Simulation summary

| Formula | Space group | Method | Remark | Electron effective mass [m_e] |
|---|---|---|---|---|
| InGaBP3 | P3m1 | DFT-PBEsol | doubtful: the gap is so narrow that the bands may be inverted | 0.14 |
| ordered Bi2Se1.5S0.5Te | Pm, #6 | OFR2 | - | 0.16 |
| CdBaOPo | P63mc, #186 | DFT (r2SCAN) | - | 0.13 |
| CdAu2SiSe4 | I-42m, #121 | hybrid DFT (HSE06) | - | 0.06 |
| TiZr2Mg3N6 | C2/m, #12 | r2SCAN-L | doubtful | 0.43 |
| InNaS2 | P3m1, #156 | AM05 | - | 0.20 |
| Mg2ZnAsClI2 | Pm | DFT (r2SCAN) | - | 0.27 |
| ordered NaSn0.5Ge0.5Te2 | Fmm2, #42 | DFT-PBEsol | doubtful: the gap is so narrow that the bands may be inverted | 0.24 |